Calculated properties

hybrid DFT (HSE06) run on Cs3RbOI2 (Immm), on the lattice of Cs3RbOBr2 finished: mean distance to the nearest neighbour = 3.071 Å, mean distance from the I site to its 9 nearest neighbours = 3.916 Å
GLLB-SC run on CaPS3 (R-3) finished: electron effective mass = 0.97 m_e
DFT (PBEsol) run on Fe5RhCu2 (I4/mmm) finished: density of states within about 0.2 eV of the Fermi level = 0.919 states/eV per atom, largest spin moment on one atom = 2.588 μB
DFT (r2SCAN) run on Li5RuO4 (C2/m) finished: electron effective mass = 1.90 m_e
DFT (r2SCAN) run on RbLiH2Br2Cl2 (C2), -1.2% uniaxial strain along [010] finished: hole mass (harmonic mean over directions) = 1.745 m_e
LAK run on Nb5Ta (P-62m) finished: density of states within about 0.2 eV of the Fermi level = 1.264 states/eV per atom
HSE06+D3(BJ) run on TiMo2S8 (P-3m1) finished: computed band gap = 0.70 eV
DFT (PBEsol) run on Mg3Sn3Se2Te4 (C2/m), +3% uniaxial strain along [001] finished: energy relative to the unstrained cell = 3.621 meV/atom, uniaxial stress, positive in tension = 1.404 GPa